First-principles data

| Crystal | Space group | System | Theory | Remark | Result | experimental value |
|---|---|---|---|---|---|---|
| AgYSe₂ | No. 156 | at the lattice parameters of AgBiSe₂ | DFT-PBE | - | average nearest-neighbor distance ⟨d_NN⟩ 2.721 angstrom; ⟨d_NN⟩ (Y site, 4-fold coordination) 2.809 angstrom | - |
| Sn2PtS2Se4 | - | sheet, +0.8% biaxial strain in its plane | DFT-PBEsol | - | average nearest-neighbor distance ⟨d_NN⟩ 2.531 angstrom; vertical height h between the lowest and highest atoms 3.183 angstrom; minimum first-shell coordination distance d_min of Sn 2.564 angstrom; d_max from Sn to its first coordination shell 2.709 angstrom | - |
| SiO₂ | No. 9 | sheared by +2.4% between the [100] and [010] axes | DFT-PBEsol | - | average nearest-neighbor distance ⟨d_NN⟩ 1.616 angstrom; minimum first-shell coordination distance d_min of O 1.611 angstrom; d_max from O to its first coordination shell 1.623 angstrom | - |
| ReMoO₆ | - | ultrathin sheet | DFT-PBE | - | average nearest-neighbor distance ⟨d_NN⟩ 1.812 angstrom; vertical height h between the lowest and highest atoms 6.317 angstrom; unit-cell parameter a 3.761 angstrom; lattice parameter b 3.783 angstrom; ⟨d_NN⟩ (Re site, 5-fold coordination) 1.870 angstrom | - |
| KSn2Br5 | I4/mcm | on the lattice of KSn2I5 | DFT-r2SCAN | - | average nearest-neighbor distance ⟨d_NN⟩ 2.901 angstrom; avg. 1NN shell distance (Br site) 2.966 angstrom | - |
| CoNi₂Al₃ | No. 123 | +2% equibiaxial strain in (001), other strain components zero | DFT-PBEsol | - | average nearest-neighbor distance ⟨d_NN⟩ 2.501 angstrom; minimum first-shell coordination distance d_min of Al 2.484 angstrom; d_max from Al to its first coordination shell 2.914 angstrom | - |
| LaCeCu₂Sn₂ | No. 164 | +3% equibiaxial strain in (11-20), other strain components zero | DFT-PBE | - | average nearest-neighbor distance ⟨d_NN⟩ 2.902 angstrom; minimum first-shell coordination distance d_min of La 3.431 angstrom; d_max from La to its first coordination shell 3.539 angstrom | - |
| YSc₄Al₂N₇ | No. 107 | -2.4% equibiaxial strain in (100), other strain components zero | DFT-PBE | - | average nearest-neighbor distance ⟨d_NN⟩ 2.083 angstrom; minimum first-shell coordination distance d_min of N 1.996 angstrom; d_max from N to its first coordination shell 2.372 angstrom | - |
| TaSnS₃Se | - | ultrathin sheet, isotropic in-plane strain of +1% | DFT-r2SCAN | - | average nearest-neighbor distance ⟨d_NN⟩ 2.493 angstrom; vertical height h between the lowest and highest atoms 2.935 angstrom; minimum first-shell coordination distance d_min of Ta 2.360 angstrom; d_max from Ta to its first coordination shell 2.674 angstrom | - |
| Si₂N₂O | No. 36 | +3.6% equibiaxial strain in (010), other strain components zero | DFT-PBEsol | - | average nearest-neighbor distance ⟨d_NN⟩ 1.699 angstrom; minimum first-shell coordination distance d_min of O 1.660 angstrom; d_max from O to its first coordination shell 1.660 angstrom | - |
| ScBiO₃ | No. 9 | -3.6% equibiaxial strain in (100), other strain components zero | DFT-PBEsol | - | average nearest-neighbor distance ⟨d_NN⟩ 2.076 angstrom; minimum first-shell coordination distance d_min of O 2.033 angstrom; d_max from O to its first coordination shell 2.361 angstrom | - |
| TiNbRu₄Al₂ | No. 123 | +2% equibiaxial strain in (001), other strain components zero | DFT-r2SCAN | - | average nearest-neighbor distance ⟨d_NN⟩ 2.676 angstrom; minimum first-shell coordination distance d_min of Al 2.673 angstrom; d_max from Al to its first coordination shell 2.685 angstrom | - |
| CuIn | No. 166 | at the lattice parameters of AuIn | DFT-PBEsol | - | average nearest-neighbor distance ⟨d_NN⟩ 2.827 angstrom; ⟨d_NN⟩ (Cu site, 6-fold coordination) 2.827 angstrom | - |
| SrPbTi2O6 | I4mm | on the lattice of BaSrTi2O6 | DFT-PBEsol | - | average nearest-neighbor distance ⟨d_NN⟩ 2.045 angstrom; ⟨d_NN⟩ (Pb site, 12-fold coordination) 2.802 angstrom | - |
| cubic HfO₂ | No. 225 | - | DFT-PBEsol | doubtful | average nearest-neighbor distance ⟨d_NN⟩ 2.174 angstrom; unit-cell parameter a 5.021 angstrom; ⟨d_NN⟩ (Hf site, 8-fold coordination) 2.174 angstrom | a = 5.11 Å (cubic) |
| Si₃Ge₃N₈ | No. 6 | +2.4% equibiaxial strain in (001), other strain components zero | DFT-PBE | - | average nearest-neighbor distance ⟨d_NN⟩ 1.795 angstrom; minimum first-shell coordination distance d_min of Si 1.750 angstrom; d_max from Si to its first coordination shell 1.818 angstrom | - |
| KAgBr₂ | No. 164 | +1.5% equibiaxial strain in (0001), other strain components zero | DFT-PBEsol | - | average nearest-neighbor distance ⟨d_NN⟩ 2.989 angstrom; minimum first-shell coordination distance d_min of K 3.267 angstrom; d_max from K to its first coordination shell 3.617 angstrom | - |
| Ir₂Pt₂GeSi₃ | No. 6 | +2% equibiaxial strain in (001), other strain components zero | DFT-r2SCAN | - | average nearest-neighbor distance ⟨d_NN⟩ 2.420 angstrom; minimum first-shell coordination distance d_min of Ir 2.398 angstrom; d_max from Ir to its first coordination shell 3.114 angstrom | - |
| Pb₃Ag₃AsP₂ | No. 174 | at the lattice parameters of Ca₃Ag₃AsP₂ | DFT-PBEsol | - | average nearest-neighbor distance ⟨d_NN⟩ 2.739 angstrom; ⟨d_NN⟩ (Pb site, 15-fold coordination) 3.254 angstrom | - |
| GeSSe | - | ultrathin sheet, at the lattice parameters of SnSSe | DFT-PBE | - | average nearest-neighbor distance ⟨d_NN⟩ 2.576 angstrom; vertical height h between the lowest and highest atoms 2.778 angstrom; ⟨d_NN⟩ (Ge site, 6-fold coordination) 2.589 angstrom | - |
| Al2Ag3In3 | P-6m2 | on the lattice of Mg2Ag3In3 | DFT-PBE | - | average nearest-neighbor distance ⟨d_NN⟩ 2.979 angstrom; ⟨d_NN⟩ (Al site, 12-fold coordination) 3.082 angstrom | - |
| Zr₂Nb₄C₃N₃ | No. 156 | at the lattice parameters of Ta₂Nb₄C₃N₃ | DFT-PBE | - | average nearest-neighbor distance ⟨d_NN⟩ 2.200 angstrom; ⟨d_NN⟩ (Zr site, 6-fold coordination) 2.264 angstrom | - |
| WSnSe4 | - | sheet | DFT (LDA) | - | average nearest-neighbor distance ⟨d_NN⟩ 2.543 angstrom; vertical height h between the lowest and highest atoms 3.079 angstrom; unit-cell parameter a 3.495 angstrom; lattice parameter b 6.785 angstrom; ⟨d_NN⟩ (W site, 6-fold coordination) 2.521 angstrom | - |
| Sn3ZrSe8 | P-3m1 | on the lattice of Sn3GeSe8 | PBE+D3(BJ) | - | average nearest-neighbor distance ⟨d_NN⟩ 2.709 angstrom; ⟨d_NN⟩ (Zr site, 6-fold coordination) 2.695 angstrom | - |
| Al2AsP | R3m | +1.5% biaxial strain in the (11-20) plane, other dimensions held | DFT-PBEsol | - | average nearest-neighbor distance ⟨d_NN⟩ 2.421 angstrom; minimum first-shell coordination distance d_min of P 2.398 angstrom; d_max from P to its first coordination shell 2.428 angstrom | - |
| SnSi3O8 | Cmmm | +3.38% shear strain between [010] and [001] | DFT-r2SCAN | - | average nearest-neighbor distance ⟨d_NN⟩ 1.795 angstrom; minimum first-shell coordination distance d_min of O 1.761 angstrom; d_max from O to its first coordination shell 2.174 angstrom | - |
| GeSi₂O₆ | No. 5 | -2.4% equibiaxial strain in (001), other strain components zero | DFT-PBEsol | - | average nearest-neighbor distance ⟨d_NN⟩ 1.637 angstrom; minimum first-shell coordination distance d_min of Ge 1.737 angstrom; d_max from Ge to its first coordination shell 1.743 angstrom | - |
| GaAlP₂ | No. 115 | at the lattice parameters of GaAlAs₂ | DFT (LDA) | - | average nearest-neighbor distance ⟨d_NN⟩ 2.437 angstrom; ⟨d_NN⟩ (P site, 4-fold coordination) 2.438 angstrom | - |
| MgSiN₂ | No. 187 | at the lattice parameters of MgGeN₂ | DFT-PBE | - | average nearest-neighbor distance ⟨d_NN⟩ 2.043 angstrom; ⟨d_NN⟩ (Si site, 5-fold coordination) 2.062 angstrom | - |
| ZrWGe | No. 46 | at the lattice parameters of ZrWSi | DFT-PBEsol | - | average nearest-neighbor distance ⟨d_NN⟩ 2.612 angstrom; ⟨d_NN⟩ (Ge site, 10-fold coordination) 2.633 angstrom | - |
| Ba₂MnVSb₄ | No. 119 | +3% equibiaxial strain in (001), other strain components zero | DFT-PBEsol | not the ground state | average nearest-neighbor distance ⟨d_NN⟩ 3.014 angstrom; minimum first-shell coordination distance d_min of Ba 3.537 angstrom; d_max from Ba to its first coordination shell 3.656 angstrom | - |
| GaSb | F-43m | on the lattice of InSb | DFT-PBE | - | average nearest-neighbor distance ⟨d_NN⟩ 2.876 angstrom; ⟨d_NN⟩ (Ga site, 4-fold coordination) 2.876 angstrom | - |